In at the vanadium position (In_{V}) in V4PS8 in No. 216 (1 in 8) was studied in DFT (r2SCAN), where its DOS within ~0.4 eV of EF equals 0.384 states/eV per atom, its spin polarization ratio near the Fermi energy equals 0.57 % and its maximum local spin moment equals 1.346 μ_B. MoIr2 in No. 141 was studied in rev-vdW-DF2 (remark: doubtful: it includes the strain energy of another functional's geometry), where its E_form equals -0.26 eV/atom. Within DFT (PBEsol), Np2AsP in No. 123 is found to have a DOS within ~0.4 eV of EF of 2.323 states/eV per atom, a spin polarization ratio near the Fermi energy of 88.50 %, a maximum local spin moment of 3.425 μ_B and an enthalpy of mixing ΔH_mix from the Pm-3m end members NpAs and NpP of 16.83 meV per atom. the (100) Cu3Ge surface in No. 139 (11.0 Å film) was studied in HISS, where its work function φ equals 4.70 eV. Measurements on Cu3Ge (ε1 (orthorhombic), Pmmn) find a work function of 4.47 eV (film, epitaxial on c-plane sapphire, twinned, average over surface, KPFM). the (100) CaAl2Te4 surface in No. 125 (8.0 Å film) was studied in GAM, where its E_surf equals 0.09 J m⁻². Within DFT (r2SCAN), EuCd2Sb2 in No. 164 is found to have a V/N of 29.9 A^3/atom. Within DFT (r2SCAN), GeO2 in No. 72 is found to have an average electron effective mass of 0.41 m₀. A neutral Al-on-Ga antisite (Al_{Ga}) (site 1 of 2) in In3Ga2Al3N8 in No. 35 (32-atom cell, from the pure elements) was studied in DFT (PBEsol), where its defect formation enthalpy ΔHf equals -1.68 eV. Within SG4, the (110) ZrRhZnIn surface in No. 216 (9.1 Å film) is found to have a DOS within ~0.2 eV of EF of 0.739 states/eV per atom. Fe substituting for Sb (3-fold site) in Sb2AsS2 in C2/m (1 in 12) was studied in vdW-DF-cx (remark: doubtful: the moment doesn't fit the electron count, so bands are partly filled on this k-mesh), where its net magnetic moment of the simulation cell (spin only) equals 4.152 μ_B and its maximum local spin moment equals 3.322 μ_B. Within DFT (r2SCAN), InAu2Sb in No. 166 is found to have a length of lattice vector a of 4.183 Å, a c of 18.11 Å, a D_calc of 11.45 g/cc, an average nearest-neighbour interatomic distance of 2.846 Å and a smallest interatomic separation of 2.845 Å. BaSnO2 in Pmmn was studied in DFT (PBEsol) (remark: doubtful), where its average electron effective mass equals 0.95 m₀.